{"formula": "Cu₁₁Al₉", "sg": "P2/m, no. 10", "xc": "r²SCAN", "average Bader volume of Cu [Å³]": 17.3, "average Bader volume of Al [Å³]": 8.9}
{"formula": "Hf₄Mn₃Ru", "sg": "P4/mmm, no. 123", "xc": "r²SCAN", "interband part of Im ε(ω) at a photon energy of 0.5 eV": 41, "interband part of Im ε(ω) at a photon energy of 0.75 eV": 42, "interband part of Im ε(ω) at a photon energy of 1 eV": 32, "interband part of Im ε(ω) at a photon energy of 1.25 eV": 26, "interband part of Im ε(ω) at a photon energy of 1.5 eV": 25, "interband part of Im ε(ω) at a photon energy of 2 eV": 18}
{"formula": "La₃YP₄", "sg": "P2/c, no. 13", "xc": "r2SCAN+rVV10", "cell volume per atom [Å3/atom]": 26.4}
{"formula": "Zn(NO₃)₂·2H₂O", "sg": "P2₁/c, no. 14", "xc": "r2SCAN+rVV10 shifted to the HSE06 gap", "RI (long-wavelength limit)": 1.64, "electronic part of the relative permittivity (ε_el)": 2.68, "real part of the complex refractive index at 589 nm": 1.66, "optical birefringence (λ → ∞)": 0.212, "optical anisotropy Δn (589 nm)": 0.225, "Abbe's number": 45}
{"formula": "Y₃Ni₄Zn₂", "sg": "C2/m, no. 12", "xc": "r²SCAN", "zz component of the Zn electric-field-gradient tensor in its principal axis system [×10²¹ V/m²]": 7.96, "electric field gradient asymmetry η at the zinc nucleus": 0.23, "Zn quadrupolar coupling constant C_Q (absolute value) [MHz]": 23.5, "maximum zinc nuclear quadrupole resonance (NQR) frequency [MHz]": 6.97}
{"formula": "Sc₃TaRu₄", "sg": "I4/mmm, no. 139", "xc": "r²SCAN", "mean imaginary part of the interband dielectric function from 800 to 2500 nm": 13}
{"formula": "Gd3Y13O24", "sg": "P1", "xc": "r²SCAN", "bulk modulus divided by modulus of rigidity": 2.28, "longitudinal sound velocity [km/s]": 6.49, "shear sound velocity [km/s]": 3.41, "Debye velocity [km/s]": 3.82, "Debye temperature (Θ_D) [K]": 460, "minimal lattice thermal conductivity (k_min) [W/(m·K)]": 1.2}
{"formula": "AcAlH6", "sg": "R-3m", "xc": "r²SCAN", "E_hull [meV/atom]": 0.0, "crystal binding energy relative to isolated atoms [eV per atom]": 3.08, "density [g/cm3]": 5.11, "ΔE_f with SOC [eV per atom]": -0.435}
{"formula": "MgAg₃Au₂", "sg": "R32, no. 155", "xc": "r²SCAN", "plasma energy ħω_p [eV]": 7.16, "root mean square (RMS) electron velocity on the Fermi surface [×10⁵ m/s]": 11.3, "interconnect figure of merit ρλ [×10⁻¹⁶ Ω m²]": 11.4, "minimum unscreened plasma frequency [eV]": 7.12, "maximum plasma frequency [eV]": 7.17, "ρλ product along the best axis [×10⁻¹⁶ Ω m²]": 11.3}
{"formula": "KTiBr₃", "sg": "P1, no. 1", "xc": "r2SCAN+U+rVV10", "electron density-of-states effective mass [mₑ]": 13, "300 K effective density of conduction-band states N_C [cm⁻³]": 1.1e+21, "energy of the next same-spin conduction band above the lowest conduction band [eV]": 0.18, "energy offset to the CBM of the other spin channel [eV]": 0.00, "hole effective mass m_p* [mₑ]": 9.2, "valence-band density-of-states effective mass [mₑ]": 13}
{"formula": "Cs2AgLaBr6", "sg": "Fm-3m", "xc": "r2SCAN+rVV10", "average Bader volume of Cs [Å³]": 42.4, "average Bader volume of Ag [Å³]": 19.0, "average Bader volume of La [Å³]": 21.0, "average Bader volume of Br [Å³]": 40.8}
{"formula": "Ca₂LaTaO₆", "sg": "Pc, no. 7", "xc": "r²SCAN", "average Bader volume of Ca [Å³]": 11.7, "average Bader volume of La [Å³]": 18.3, "average Bader volume of Ta [Å³]": 8.9, "average Bader volume of O [Å³]": 14.3}
{"formula": "CaRu₆P₄", "sg": "P6̄m2, no. 187", "xc": "r²SCAN", "absorption cross section per unit volume of a small sphere in water from 400 to 700 nm [μm²/μm³]": 13, "absorption cross section per unit volume of a small sphere in water from 700 to 1350 nm [μm²/μm³]": 4.8}
{"formula": "ScPt₉Sn₂", "sg": "P4/mmm, no. 123", "xc": "r²SCAN", "shear modulus G [GPa]": 75.3, "modulus of elasticity [GPa]": 203, "Poisson ratio": 0.35, "density [g/cm3]": 17.5, "incompressibility K [GPa]": 220, "universal anisotropy factor A_U": 0.20}
{"formula": "Rb₂LiInF₆", "sg": "Fm3̄m, no. 225", "xc": "r²SCAN", "occupation n_2p per F atom": 5.7, "occupied F 2p band centre relative to the VBM [eV]": -0.81}
{"formula": "SrPdZnSn₂", "sg": "P4/nmm, no. 129", "xc": "r²SCAN", "calculated band gap E_g [eV]": 0.00}